DFT results

At the r²SCAN level, the recoil ejection of HfCl2 from the surface of (-111) facet of monoclinic HfO2, bare before replacement of O by 2 Cl at 5.3 nm⁻² (kick along the outward normal to the group HfCl2 as a whole with ligands that it shared with its neighbours, which has 4 Hf-O and 2 Cl-Hf bonds to the surface and whose Hf lies 5.73 Å below the highest atom, 1.31 nm² cell at 0 K) (remark: not checked against measurements) shows a neutral HfCl2 removal energy at frozen geometry of 18.16 eV.

At the HSE06 on r2SCAN geometries level, the recoil ejection of F from the surface of H/Si(110) (initially one H atop each surface Si) with 0.8 × 10¹⁴ cm⁻² of the H replaced by F (kick along the outward normal to the F atom, which has 1 F-Si bond to the surface and is outermost, 1.25 nm² cell at 0 K) (remark: the same calculation in r2SCAN missed its lab check on differences between elements' cohesive energies) shows an unrelaxed removal energy of neutral F (all atoms fixed) of 5.69 eV.